Computed values

compound; space group; system; method; remark; result
GaP; P3m1; magnesium substitutional on gallium (Mg_Ga), 1 in 18; r2SCAN; doubtful; substitution energy 0.7 eV
HfZr4Se10; R-3m; neutral Se vacancy (site 5 of 5), 45-atom cell; PBEsol; -; "mean outward shift of the defect site's first shell of neighbours 0.004 Å; largest shift of a host atom 0.477 Å"
Ge₂N₂O(110) slab; Cmc2₁; 9.8 Å film; LDA; -; electron affinity 4.7 eV
Ag₄GeCS₆; Cm; -; r2SCAN; doubtful: the cell and its end members may not have kept one structure; energy of mixing from Ag2GeS3 and Ag2CS3 in the Cmc21 structure 47.39 meV/atom